DFT results

aqueous conversion of [BiBr(H2O)7]²⁺ (dodecahedral, singlet) to [BiBr(H2O)5]²⁺ (pentagonal pyramidal, singlet), water in the balanced reaction taken as liquid
functional: r2SCAN-D4/SMD//B3LYP-D4 with no outer waters
remark: not checked against measurements
standard Gibbs energy change at 25 °C: 15.2 kJ/mol

zinc-blende ZnS in F-43m, rhodium dopant on a zinc site
functional: HSE
highest stable charge: 1 e
lowest stable charge: -1 e

a-In–Ga–Zn–O with cation ratio In:Ga:Zn = 1:1:2, O atom (bonded to 2 Ga and 1 Zn; 2.64 Å from the defect) at interstitial H (charge -1; as a hydroxyl; nearest metals Zn at 2.4 Å, Zn at 2.5 Å, Zn at 2.5 Å, Ga at 2.5 Å and Zn at 2.9 Å)
functional: HSE06 on r2SCAN geometries
remark: such values missed their lab check; a learned potential made the glass; it may ionize in a larger cell; metals trap two of the electrons, and in HSE06 such forms are almost never as stable as charge +1
quadrupole coupling C_Q of ¹⁷O: 5.55 MHz

monoclinic zirconium oxide in P21/c, gold dopant on a zirconium site, charge -2, spin 1/2, about C1 symmetry, nucleus: Zr with 7 O at 2.00 to 2.28 Å, 3.67 Å from the atom with the most spin
functional: DD-PBE0 on HSE06 geometries
remark: hardly checked against measurements for such a metal; the isotropic part lacks core polarization
axial ⁹¹Zr hyperfine coupling b (A∥ = a + 2b): -0.91 MHz

amorphous In-Ga-Zn oxide (In:Ga:Zn = 3:1:1), In atom (bonded to 5 O; 3.92 Å from the defect) at interstitial H (charge +1; as a hydroxyl; nearest metals Zn at 2.4 Å, In at 2.6 Å, In at 2.7 Å, In at 2.8 Å and In at 3.4 Å)
functional: r²SCAN
remark: such values missed their lab check, which had only other elements; a learned potential made the glass
quadrupole coupling C_Q of ¹¹⁵In: 280 MHz
field-gradient asymmetry η: 0.34

Q³ α-cristobalite SiO2(101) surface (4.9 SiOH nm⁻²), band of the Si-O stretch of OH bonded to Ga and Si (one mode per cell) at the reacting site after the step O-H* + GaMe3 → O-GaMe2* + CH4, 1.6 nm² per periodic cell
functional: GGA-PBEsol
remark: such values missed their lab check in r2SCAN+rVV10; the product may have lower forms
harmonic wavenumber: 844 cm-1

gas-phase ligand exchange between GeH2Cl2 and SiH4 to form GeH3Cl and SiH3Cl
functional: transition-state theory with Eckart tunneling on ωB97M-V//ωB97X-D3(BJ)
remark: not checked against measurements
log10 of the rate constant in cm³ molecule⁻¹ s⁻¹ (100 °C, high-pressure limit): -35.7
log10 of the rate constant in cm³ molecule⁻¹ s⁻¹ (200 °C, high-pressure limit): -30.8
log10 of the rate constant in cm³ molecule⁻¹ s⁻¹ (300 °C, high-pressure limit): -27.6
log10 of the rate constant in cm³ molecule⁻¹ s⁻¹ (400 °C, high-pressure limit): -25.3

MoI4(ads) → MoI3(ads) + I(ads) on tetragonal MoSi2(112) (Si termination, Si precoverage 16.9 nm⁻²), slab cell with a surface area of 1.24 nm²
functional: harmonic transition-state theory on optB88-vdW//rev-vdW-DF2
remark: the same calculation in rev-vdW-DF2 missed its lab check on clean surfaces' barriers; the layer has a lower arrangement that the search missed; the surface itself rearranges; counts from the reactant's rearranged layer; may be too fast, as any rise to the separated fragments isn't counted
log10 of the reaction probability per collision from the gas (300 °C): 0.0